DFT results

Na₄Sn₃GeP₄ (space group #160) | r2SCAN+rVV10 | shear modulus 16 GPa | Young's modulus 42 GPa
NaAg₂SbO₄ (space group #91) | r²SCAN | shear modulus 32 GPa | Young's modulus 85 GPa